{"compound": "trigonal TiWVC3", "space_group": "P3m1", "system": "(10-10) in-plane biaxial strain of +1%", "method": "DFT-PBEsol", "DOS near EF (about ±0.2 eV) [states/eV per atom]": 0.475, "energy relative to the unstrained structure [meV atom⁻¹]": 3.955, "half-trace of the in-plane stress tensor (compression negative) [GPa]": 6.447}
{"compound": "trigonal BAl3N2As2", "space_group": "P3m1", "method": "DFT (LDA)", "DOS near EF (about ±0.2 eV) [states/eV per atom]": 0.299}
{"compound": "inverse Heusler Fe2CoGa", "method": "OFR2", "DOS near EF (about ±0.2 eV) [states/eV per atom]": 0.828, "average band velocity magnitude at EF [10⁵ m/s]": 2.829, "spin polarization around the Fermi energy [%]": -38.47, "maximum atom-resolved spin moment [μB]": 2.536}
{"compound": "tetragonal NbTiSi", "space_group": "I4/mmm", "method": "optB88-vdW", "DOS near EF (about ±0.2 eV) [states/eV per atom]": 0.671}